Calculated properties

MnCr3Ga2 (Amm2) by DFT-PBEsol -> formation energy per atom -0.10 eV atom⁻¹
HfZr2 (P6/mmm) by DFT-r2SCAN -> formation energy per atom -0.04 eV atom⁻¹
NbMo2WIr8Al4 (I4/mmm, tetragonal) by PET-MAD-S 1.6 (machine-learned potential) -> formation energy per atom -0.69 eV atom⁻¹
Cu3Ag2Al4 (Imm2, orthorhombic) by PET-OMat-S (machine-learned potential) -> formation energy per atom -0.08 eV atom⁻¹
Ta4W3Mo4 (C2/m, monoclinic) by DFT-PBEsol -> formation energy per atom -0.10 eV atom⁻¹
IrRh2Ni2Al5 (P4/mmm, tetragonal) by DFT (LDA) (remark: doubtful: it includes the strain energy of another functional's geometry) -> formation energy per atom -0.89 eV atom⁻¹
Cd2Zn2S3Se (Cm, monoclinic) by r2SCAN+D4 (remark: doubtful: it includes the strain energy of another functional's geometry) -> formation energy per atom -0.87 eV atom⁻¹
Y2VO5 (C2/c, monoclinic) by DFT-PBEsol -> formation energy per atom -3.17 eV atom⁻¹